Calculated properties

Ir substituting for Al at the Σ3 (112)[1-10] symmetric tilt grain boundary in CsCl-type IrAl, substituting on the most open Al site, one antisite atom per 0.88 nm²; r2SCAN (remark: not checked against measurements); segregation energy from a substitutional site in bulk IrAl (negative if bound) -0.40 eV